Compound & Case & Functional & Remark & Result \\
\hline
bare Ru(0001) surface & reaction Ru(dmbd)(CO)3 → C9H9O3Ru* + H* (by C-H scission; Ru(dmbd)(CO)3 = tricarbonyl(2,3-dimethylbutadiene)ruthenium) at a full inhibitor layer of 3-hexyne (bound by hexyne → C6H9* + ½ H2; 3.2 per nm²), 10 Pa gas pressure, 1.57 nm² cell & transition-state theory on r2SCAN+rVV10 & not checked against measurements; the inhibitors move aside, over an unknown barrier; with estimated vibrations & lg(A/s⁻¹) for the forward reaction of the adsorbed reactant, T = 250 °C 11.7; log10(k/s⁻¹) from the adsorbed state at 250 °C -8.1 \\
a-SiO2 with a surface OH coverage of 4.1 per nm² & reaction O-H* + HfCp2Cl2 → O-Hf(C5H5)2Cl* + HCl (HfCp2Cl2 = dichlorobis(cyclopentadienyl)hafnium) at a full inhibitor layer of acetic acid (bound by AcOH + OH* → C2H3O2* + H2O; 3.4 per nm²), 10 Pa gas pressure, 1.45 nm² cell & transition-state theory on r2SCAN+rVV10 & not checked against measurements; a spectator ligand has slipped on or left its metal; an unconfirmed saddle; one patch of a glass that a learned potential made; the slab has a lower form; with estimated vibrations & lg(A/s⁻¹) for the forward reaction of the adsorbed reactant, T = 250 °C 10.6; log10(k/s⁻¹) from the adsorbed state at 250 °C -15.0 \\
bare Mo(110) surface & reaction [C4H9S]* + GaCl3 → Cl* + [C4H9S]GaCl2* at a full inhibitor layer of butanethiol (bound by BuSH → C4H9S* + ½ H2; 5.9 per nm²), less one molecule per cell,, 10 Pa gas pressure, 1.54 nm² cell & transition-state theory on r2SCAN+rVV10 & not checked against measurements; from a constrained structure, not a true saddle; the top may be a constrained point on the way into the layer; with estimated vibrations & lg(A/s⁻¹) for the forward reaction of the adsorbed reactant, T = 250 °C 12.1; log10(k/s⁻¹) from the adsorbed state at 250 °C 5.2 \\
beta-Si3N4 (0001) with 6.0 OH and 6.0 NH groups per nm² & reaction BuSH → SBu* + H* (by S-H scission, opening one of the surface's Si-N bonds; BuSH = butanethiol), 10 Pa gas pressure, 1.50 nm² cell & transition-state theory on r2SCAN+rVV10 & this method missed its lab check on sticking probabilities; a higher saddle may lie on the way; a lower path may exist; the slab has a lower form; with estimated vibrations & lg(A/s⁻¹) for the forward reaction of the adsorbed reactant, T = 250 °C 11.1; log10(k/s⁻¹) from the adsorbed state at 250 °C -11.9 \\
bare W(110) surface & reaction [C3H7O]* + HfCl4 → Cl* + [C3H7O]HfCl3 at a full inhibitor layer of isopropanol (bound by iPrOH → C3H7O* + ½ H2; 4.0 per nm²), 10 Pa gas pressure, 1.48 nm² cell & transition-state theory on r2SCAN+rVV10 & not checked against measurements; a higher saddle may lie on the way; an unconfirmed saddle; with estimated vibrations & lg(A/s⁻¹) for the forward reaction of the adsorbed reactant, T = 250 °C 11.8; log10(k/s⁻¹) from the adsorbed state at 250 °C -0.4 \\
bare Cu(111) surface & reaction [C8H17S]* + Ru(tmm)(CO)3 → [C8H17S]Ru(tmm)(CO)2* + CO (Ru(tmm)(CO)3 = tricarbonyl(trimethylenemethane)ruthenium) at a full inhibitor layer of 1-octanethiol (bound by OctSH → C8H17S* + ½ H2; 6.1 per nm²), 10 Pa gas pressure, 1.48 nm² cell & transition-state theory on r2SCAN+rVV10 & not checked against measurements; from a constrained structure, not a true saddle; with estimated vibrations & lg(A/s⁻¹) for the forward reaction of the adsorbed reactant, T = 250 °C 13.0; log10(k/s⁻¹) from the adsorbed state at 250 °C -76.5 \\
clean TiN(100) & reaction RuCp2 → C10H9Ru* + H* (by C-H scission, with the H going to the surface's N; RuCp2 = bis(cyclopentadienyl)ruthenium) at a full inhibitor layer of trimethoxy(propyl)silane (bound by Si(nPr)(OMe)3 → SiC5H13O2* + CH3O*; 1.7 per nm²), 10 Pa gas pressure, 1.78 nm² cell & transition-state theory on r2SCAN+rVV10 & not checked against measurements; with estimated vibrations & lg(A/s⁻¹) for the forward reaction of the adsorbed reactant, T = 250 °C 12.8; log10(k/s⁻¹) from the adsorbed state at 250 °C -5.3 \\
Cu2O(100) with 5.6 bridging OH per nm² (a model of copper's native oxide) & reaction O-H* + Hf(NMe2)4 → O-Hf(NMe2)3* + HNMe2 (Hf(NMe2)4 = tetrakis(dimethylamido)hafnium) at a full inhibitor layer of acetic acid (bound by AcOH + OH* → C2H3O2* + H2O; 5.6 per nm²), less one molecule per cell,, 1.43 nm² cell, gas at 10 Pa & transition-state theory on r2SCAN+rVV10 & not checked against measurements; an unconfirmed saddle; with estimated vibrations & lg(A/s⁻¹) for the forward reaction of the adsorbed reactant, T = 250 °C 13.1 \\
amorphous HfO2 with 6.7 OH per nm² & reaction O-[C3H9Si]* + Hf(NEtMe)4 → O-Hf(NEtMe)3* + [C3H9Si]NEtMe (Hf(NEtMe)4 = tetrakis(ethylmethylamido)hafnium) at a full inhibitor layer of (dimethylamino)trimethylsilane (bound by SiMe3(NMe2) + H* → SiC3H9* + C2H7N; 2.5 per nm²), less one molecule per cell,, 1.19 nm² cell, gas at 10 Pa & transition-state theory on r2SCAN+rVV10 & not checked against measurements; crowded by its periodic images; one patch of a glass that a learned potential made; other bonds change too; with estimated vibrations & lg(A/s⁻¹) for the forward reaction of the adsorbed reactant, T = 250 °C 8.0; log10(k/s⁻¹) from the adsorbed state at 250 °C -4.7 \\
amorphous TiO2 with 4.1 OH per nm² & reaction O-[C3H9Si]* + HfCl4 → O-HfCl3* + [C3H9Si]Cl at a full inhibitor layer of (dimethylamino)trimethylsilane (bound by SiMe3(NMe2) + H* → SiC3H9* + C2H7N; 3.4 per nm²), less one molecule per cell,, 1.46 nm² cell, gas at 10 Pa & transition-state theory on r2SCAN+rVV10 & not checked against measurements; one patch of a glass that a learned potential made; with estimated vibrations & lg(A/s⁻¹) for the forward reaction of the adsorbed reactant, T = 250 °C 13.1; log10(k/s⁻¹) from the adsorbed state at 250 °C -4.3 \\
amorphous Al2O3 with 7.2 OH per nm² & reaction Mo(CO)6 → Mo(CO)5* + CO at a full inhibitor layer of methanesulfonic acid (bound by MeSO3H + OH* → CH3SO3* + H2O; 3.6 per nm²), 1.11 nm² cell, gas at 10 Pa & transition-state theory on r2SCAN+rVV10 & not checked against measurements; an unconfirmed saddle; one patch of a glass that a learned potential made; the slab has a lower form; with estimated vibrations & lg(A/s⁻¹) for the forward reaction of the adsorbed reactant, T = 250 °C 13.5; log10(k/s⁻¹) from the adsorbed state at 250 °C -14.0 \\